At the LDA level, tetragonal AgCu$_2$SbTe$_4$ (space group I$\bar{4}$2m) (remark: without LO-TO splitting) shows a highest zone-center phonon of 194 cm-1.
At the PBEsol level, rhombohedral InSbSc$_2$ (space group R$\bar{3}$m) (remark: without LO-TO splitting) shows a highest zone-center phonon of 234 cm-1.
At the r2SCAN level, δ′-Ti2N (space group I41/amd) (-3% biaxial strain in the (100) plane, other dimensions held) (remark: without LO-TO splitting) shows a highest zone-center phonon of 714 cm-1.
At the HSE06 level, rhombohedral HgMgS$_4$Zn$_2$ (space group R3m) (remark: without LO-TO splitting) shows a highest zone-center phonon of 380 cm-1.